Simulation summary

Zn6STe5 (space group Pm), Cu substituting for Zn (site 5 of 6), 1 in 12 | r2SCAN | substitutional energy 1.21 eV
chalcopyrite CuBS2, point defect Se_S, site fraction 1/16 | LDA (remark: doubtful: it includes the strain energy of another functional's geometry) | substitutional energy 0.96 eV
wurtzite CdSe (space group P63mc), Cr substituting for Cd, 1 in 18 | r2SCAN | substitutional energy 1.00 eV
Cr3Si-type Nb3Rh, point defect Mo_Rh, site fraction 1/8 | SevenNet-0 (machine-learned potential) | substitutional energy 0.57 eV
rhombohedral Cd3HgS2Se2 (space group R3m, #160), point defect Ga_Hg, site fraction 1/4 | HSE06 (remark: doubtful) | substitutional energy -0.33 eV
Cr23C6-type Co23B6, point defect Sb_Co (next to 3 B), site fraction 1/23 | PET-OMat-S (machine-learned potential) | substitutional energy 2.41 eV
triclinic Cd5ZnSe5Te (space group P1, #1), point defect S_Se (site 2 of 5), site fraction 1/10 | LAK (remark: doubtful: it includes the strain energy of another functional's geometry) | substitutional energy -0.21 eV
rhombohedral Ti3Al2 (space group R-3m, #166), point defect Nb_Ti (next to 7 Al and 7 Ti), site fraction 1/21 | r2SCAN | substitutional energy 0.31 eV
tetragonal Ga5PSb4 (space group I-4, #82), point defect Sn_Ga (next to 4 Sb), site fraction 1/20 | PBEsol (remark: doubtful) | substitutional energy 0.69 eV
fluorite calcium difluoride, point defect Bi_Ca, site fraction 1/8 | PBEsol | substitutional energy 7.99 eV
SnSbTe3 (space group P21/m), Si substituting for Sb, 1 in 8 | BEEF-vdW | substitutional energy 0.79 eV
powellite (calcium molybdenum oxide), point defect Ti_Mo, site fraction 1/8 | r2SCAN (remark: doubtful: it includes the strain energy of another functional's geometry) | substitutional energy 2.33 eV